First-principles data

polar orthorhombic (space group No. 29) HfO₂ with Mg on 3.12% of cation sites, compensating V_O on 1.56% and uncompensated V_O on 3.12% of O sites, stress-free, one quasi-random Hf31MgO61 cell by r2SCAN+rVV10 => CN_eff(Mg) 5.6, mean bond length of magnesium atoms 2.105 Å, CN_eff(Hf) 6.5, mean bond length of hafnium atoms 2.124 Å, CN_eff(O) 3.4, mean bond length of oxygen atoms 2.124 Å
Hf₀.₅Zr₀.₅O₂ (polar orthorhombic, No. 29) doped with Mg and W on 6.25% and 6.25% of the cation sites respectively, stress-free, one quasi-random Hf14Zr14Mg2W2O64 cell by r2SCAN+rVV10 => CN_eff(Mg) 6.1, mean bond length of magnesium atoms 2.137 Å, CN_eff(Hf) 6.6, mean bond length of hafnium atoms 2.125 Å, CN_eff(Zr) 6.6, mean bond length of zirconium atoms 2.139 Å